crystal  symmetry  system  functional  result
(11-20) rhombohedral ZrTaC2 surface  R-3m, No. 166  d_slab = 6.4 Å  GGA-PBEsol  surface energy 3.58 J m-2
monoclinic Al3Ga3As4P2  Cm, No. 8  -  GFN1-xTB (tight binding)  K0 64 GPa